Computed values

Q: What does r²SCAN give for RhSb on diamond(110)?
A: The interface energy per unit area is 4.42 J m-2.

Task: estimate the r²SCAN+rVV10 with HSE06 band edges result for Pn-3m Ag2O(110) on Fm-3m NaI(100).
Answer: hole barrier from Ag$_{2}$O into NaI 0.70 eV and electron barrier from NaI into Ag$_{2}$O -2.74 eV

Q: What does r²SCAN+rVV10 give for tetragonal AlGaAs$_{2}$(001) [zincblende (100)] with a tetragonal AgLaOS(001) overlayer?
A: The work of separation (WoS) is 1.64 J m-2, the shortest nearest-neighbor distance across the interface is 2.29 Å and the interfacial dipole shift is -0.26 eV.

Task: estimate the r²SCAN+rVV10 with HSE06 band edges result for half-Heusler ZrCoBi(110) grown on cubic TiPtSn(110).
Answer: hole barrier from ZrCoBi into TiPtSn -0.54 eV and electron barrier from TiPtSn into ZrCoBi -0.45 eV

Task: estimate the r²SCAN+rVV10 result for single-layer α-In$_{2}$Se$_{3}$ (tetrahedral In down) on a VN(100) electrode.
Answer: unrelaxed separation energy per unit area 0.425 J m-2, interlayer distance 3.103 Å, contact work function 3.797 eV and sheet-induced vacuum level shift 1.585 eV

Task: estimate the r²SCAN+rVV10 result for monoclinic Sc$_{2}$Si$_{2}$O$_{7}$(110) with a tetragonal FePt(100) overlayer.
Answer: shortest nearest-neighbor distance across the interface 1.97 Å and interfacial dipole shift 0.41 eV

Task: estimate the r²SCAN result for a film of Hf$_{3}$Be on SiO$_{2}$ (remark: a learned potential made the glass).
Answer: EWF 3.705 eV and work function of the metal surface exposed by separating the interface 3.553 eV

Q: What does r²SCAN+rVV10 give for hexagonal MoTe$_{2}$(0001) with a cubic ScPt$_{3}$(111) overlayer (remark: this method failed a lab check: work of separation)?
A: The work of separation (WoS) is 1.19 J m-2.

Q: What does r²SCAN+rVV10 with HSE06 band edges give for cubic perovskite KTaO$_{3}$(110) grown on orthorhombic Sr$_{2}$In$_{2}$O$_{5}$(100)?
A: The hole barrier from KTaO$_{3}$ into Sr$_{2}$In$_{2}$O$_{5}$ is -1.67 eV and the electron barrier from Sr$_{2}$In$_{2}$O$_{5}$ into KTaO$_{3}$ is -0.54 eV.

Q: What does r²SCAN+rVV10 with HSE06 band edges give for tetragonal TiAl(101)/hexagonal LiO(10$\bar{1}$0) (remark: this method failed a lab check: a barrier's change between two metals on one substrate)?
A: The n-type Schottky barrier is 2.13 eV and the p-type Schottky barrier is 2.23 eV.

Q: What does r²SCAN+rVV10 with HSE06 band edges give for Mo0.25W0.75S2 on MoTe2 (remark: this method failed a lab check: barrier for holes)?
A: The hole barrier from MoTe$_{2}$ into Mo$_{0.25}$W$_{0.75}$S$_{2}$ is 0.835 eV.

Task: estimate the r²SCAN result for Mo(110)/4H-SiC(0001) contact with Cl on an interstitial site at the interface (2D concentration of 1.22×10¹⁴ atoms per cm²) (remark: another sort of site lies lower; the contact is strongly strained; an idealized interface; this method failed its lab check on Si and Ge).
Answer: relative energy of the interstitial in the interior of 4H-SiC (main interface site = 0) 7.49 eV, interfacial interstitial energy relative to the main interface site 0.00 eV, energy with respect to the main interfacial site when replacing Mo in the first atomic layer of molybdenum -1.30 eV, ΔE (interstitial in Mo bulk minus main interface site) 4.55 eV and ΔE vs. main interface site (Mo site, Mo interior) 1.58 eV